First-principles data

VP$_2$ in C2/m, monoclinic by PET-OMAD-S (machine-learned potential) -> G$_H$ 114.8 GPa, modulus of elasticity (Hill average) 277.4 GPa, Poisson's ratio from the Hill-averaged bulk and shear moduli 0.208, aggregate compressional wave velocity V$_P$ 8.126 km/s, isotropic aggregate V$_S$ 4.934 km/s, Debye temperature Θ$_D$ from the average sound velocity 686.0 K
Sn$_7$STe$_6$ in R$\bar{3}$m, rhombohedral by PBEsol -> formation energy per atom -0.31 eV/atom
HfZrO$_4$ in Pc, monoclinic, under biaxial strain of -0.5% in the (001) plane by r2SCAN -> cell volume per atom 11.2 A^3/atom
B2 CoGa in Pm$\bar{3}$m, cubic, +1% uniaxial deformation along [001] by PBEsol (remark: without LO-TO splitting) -> highest phonon wavenumber at q = 0 (without LO–TO splitting) 244 cm-1